amorphous WO$_{3}$ surface bearing 4.1 OH groups per square nanometer, a model of the native oxide on W metal, inhibitor layer of acetic acid (bound by AcOH + OH* → C2H3O2* + H2O), supercell area of 1.46 nm² by optB88-vdW//r²SCAN+rVV10 (remark: r2SCAN+rVV10 missed its lab check on layers' densities and losses; another form might fill its gaps; one patch of a glass that a learned potential made) -> coverage-dependent reaction energy per added molecule (2.7 to 3.4 molecules per nm²) 0.23 eV, coverage-dependent reaction energy per added molecule (3.4 to 4.1 molecules per nm²) 0.42 eV
clean Cu(111), ordered monolayer of the alkyne C14H26 (R-C≡CH → RCC* + ½ H2, R = dodecyl) by rev-vdW-DF2 (remark: not checked against measurements; a small difference, which magnifies errors) -> incremental reaction energy per added molecule (3.64 → 4.55 nm⁻², negative if exothermic) -1.5 eV, incremental reaction energy per added molecule (4.55 → 5.21 nm⁻², negative if exothermic) -1.5 eV